Simulation summary

formula; system; theory; remark; result
amorphous In-Ga-Zn oxide (In:Ga:Zn = 2:1:3); "In atom (bonded to 5 O; 3.23 Å from the defect) at an O vacancy holding one H (charge +1; as H on metal; the missing O was bonded to 2 In and 2 Zn; nearest metals In at 1.9 Å, Zn at 1.9 Å, In at 2.4 Å, Zn at 2.4 Å and Zn at 3.7 Å)"; r²SCAN; "such values missed their lab check, which had only other elements; a learned potential made the glass"; "C_Q(¹¹⁵In) -262 MHz; electric field gradient asymmetry parameter 0.43"
indium zinc oxide (amorphous, 1 In per 3 Zn); In atom (bonded to 6 O at 2.12 to 2.40 Å), no defects, quench #1; r2SCAN with semicore states; "such values missed their lab check, which had only other elements; a learned potential made the glass"; C_Q(¹¹⁵In) -244 MHz
indium gallium oxide (amorphous, 2 In per 1 Ga); "In atom (bonded to 6 O; 3.59 Å from the defect) at an O vacancy (charge +2; the missing O was bonded to 2 In and 2 Ga; nearest metals Ga at 2.2 Å, In at 2.6 Å, In at 2.7 Å, Ga at 2.7 Å and Ga at 3.4 Å)"; r²SCAN; "such values missed their lab check, which had only other elements; a learned potential made the glass"; "C_Q(¹¹⁵In) -160 MHz; electric field gradient asymmetry parameter 0.62"
amorphous In-Ga-Zn oxide (In:Ga:Zn = 5:1:6); "In atom (bonded to 5 O; 3.37 Å from the defect) at an O vacancy (charge 0; the missing O was bonded to 3 In; nearest metals In at 1.3 Å, In at 2.2 Å, In at 3.0 Å, Zn at 3.3 Å and In at 3.3 Å)"; r²SCAN; "such values missed their lab check, which had only other elements; a learned potential made the glass; includes a lasting rearrangement of the glass; the sign means little, as η is near 1"; "C_Q(¹¹⁵In) -148 MHz; electric field gradient asymmetry parameter 0.90"
amorphous InGaZnO4 quenched at 3 K/ps; "In atom (bonded to 4 O and 1 H; to 6 O without the defect; 1.80 Å from the defect) at interstitial H (charge -1; as H on metal; nearest metals Zn at 1.7 Å, In at 1.8 Å, In at 2.8 Å, Ga at 3.3 Å and Zn at 3.5 Å)"; r²SCAN; "such values missed their lab check, which had only other elements; a learned potential made the glass; usually not the lowest form at this charge"; "C_Q(¹¹⁵In) 133 MHz; electric field gradient asymmetry parameter 0.35"
amorphous In-Ga oxide (In:Ga = 1:5); "In atom (bonded to 5 O; 3.35 Å from the defect) at interstitial H (charge -1; as H on metal; nearest metals Ga at 1.5 Å, Ga at 2.8 Å, Ga at 3.1 Å, Ga at 3.3 Å and In at 3.4 Å)"; LAK on r2SCAN geometries; "such values missed their lab check, which had only other elements; a learned potential made the glass; usually not the lowest form at this charge"; C_Q(¹¹⁵In) -304 MHz
amorphous In-Ga-Zn oxide (In:Ga:Zn = 3:2:1); "In atom (bonded to 6 O; 2.71 Å from the defect) at interstitial H (charge -1; as a hydroxyl; nearest metals Zn at 2.3 Å, Ga at 2.5 Å, In at 2.7 Å, In at 2.7 Å and In at 2.7 Å)"; HSE06 on r2SCAN geometries; "such values missed their lab check, which had only other elements; a learned potential made the glass; it may ionize in a larger cell; metals trap two of the electrons, and in HSE06 such forms are almost never as stable as charge +1; includes a lasting rearrangement of the glass"; C_Q(¹¹⁵In) 129 MHz
indium gallium oxide (amorphous, 1 In per 1 Ga); "In atom (bonded to 5 O; to 6 O without the defect; 2.52 Å from the defect) at an O vacancy (charge +2; the missing O was bonded to 3 In and 1 Ga; nearest metals Ga at 2.0 Å, In at 2.3 Å, In at 2.5 Å, In at 2.7 Å and In at 3.3 Å)"; LAK on r2SCAN geometries; "such values missed their lab check, which had only other elements; a learned potential made the glass"; C_Q(¹¹⁵In) -105 MHz
amorphous In-Ga-Zn-O (In:Ga:Zn = 4:2:3); "In atom (bonded to 5 O; 3.92 Å from the defect) at an O vacancy (charge 0; the missing O was bonded to 2 In and 2 Zn; nearest metals In at 2.1 Å, Zn at 2.1 Å, Zn at 2.6 Å, In at 3.2 Å and In at 3.5 Å)"; HSE06 on r2SCAN geometries; "such values missed their lab check, which had only other elements; a learned potential made the glass; it may ionize in a larger cell; includes a lasting rearrangement of the glass"; C_Q(¹¹⁵In) 202 MHz
amorphous In-Ga-Zn-O (In:Ga:Zn = 2:2:1); In atom (bonded to 6 O at 2.06 to 2.39 Å), no defects, quench #4; r²SCAN; "such values missed their lab check, which had only other elements; a learned potential made the glass"; "C_Q(¹¹⁵In) 275 MHz; electric field gradient asymmetry parameter 0.80"
amorphous In-Ga-Zn-O (In:Ga:Zn = 1:1:2); "In atom (bonded to 5 O and 1 H; to 5 O without the defect; 1.94 Å from the defect) at interstitial H (charge -1; as H on metal; nearest metals In at 1.8 Å, In at 2.0 Å, In at 2.9 Å, Zn at 3.0 Å and Zn at 3.0 Å)"; r²SCAN; "such values missed their lab check, which had only other elements; a learned potential made the glass; usually not the lowest form at this charge; includes a lasting rearrangement of the glass"; "C_Q(¹¹⁵In) 178 MHz; electric field gradient asymmetry parameter 0.13"
amorphous In-Ga-Zn-O (In:Ga:Zn = 10:1:1); "In atom (neighbours O at 2.07, 2.22, 2.26, 2.29 and 2.30 Å; H at 1.81 Å; nearest metal In at 3.14 Å; 1.81 Å from the defect) at an O vacancy holding two H (charge 0; as two H on metals; the missing O was bonded to 4 In; nearest metals In at 2.1 Å, In at 2.2 Å, In at 2.3 Å, In at 2.3 Å and In at 3.4 Å)"; HSE06 on r2SCAN geometries; "such values missed their lab check, which had only other elements; a learned potential made the glass"; "C_Q(¹¹⁵In) -323 MHz; electric field gradient asymmetry parameter 0.60"
amorphous In-Ga-Zn-O (In:Ga:Zn = 1:3:6); "In atom (neighbours O at 2.01, 2.12, 2.17, 2.40 and 2.51 Å; nearest metal Zn at 3.13 Å; 2.28 Å from the defect) at an O vacancy (charge +2; the missing O was bonded to 1 In and 2 Zn; nearest metals In at 2.3 Å, Zn at 2.6 Å, Zn at 2.9 Å, Zn at 2.9 Å and Zn at 3.1 Å)"; HSE06 on r2SCAN geometries; "such values missed their lab check, which had only other elements; a learned potential made the glass; the sign means little, as η is near 1"; "C_Q(¹¹⁵In) 303 MHz; electric field gradient asymmetry parameter 0.89"
amorphous In-Ga-Zn-O (In:Ga:Zn = 2:1:2); "In atom (bonded to 6 O; 3.47 Å from the defect) at interstitial H (charge -1; as H on metal; nearest metals Zn at 1.7 Å, Zn at 1.7 Å, In at 2.7 Å, In at 3.2 Å and Zn at 3.4 Å)"; r²SCAN; "such values missed their lab check, which had only other elements; a learned potential made the glass; usually not the lowest form at this charge"; "C_Q(¹¹⁵In) -228 MHz; electric field gradient asymmetry parameter 0.71"
amorphous In-Ga-Zn-O (In:Ga:Zn = 3:1:1); "In atom (neighbours O at 2.09, 2.12, 2.19, 2.21, 2.26 and 2.31 Å; nearest metal In at 3.16 Å; 2.73 Å from the defect) at interstitial H (charge +1; as a hydroxyl; nearest metals In at 2.5 Å, Ga at 2.6 Å, In at 2.7 Å, In at 2.7 Å and In at 2.8 Å)"; r²SCAN; "such values missed their lab check, which had only other elements; a learned potential made the glass"; "C_Q(¹¹⁵In) 185 MHz; electric field gradient asymmetry parameter 0.64"
amorphous In-Ga-Zn-O (In:Ga:Zn = 2:1:1); In atom (bonded to 6 O at 2.14 to 2.29 Å), no defects, quench #5; HSE06 on r2SCAN geometries; "such values missed their lab check, which had only other elements; a learned potential made the glass; the sign means little, as η is near 1"; C_Q(¹¹⁵In) 97 MHz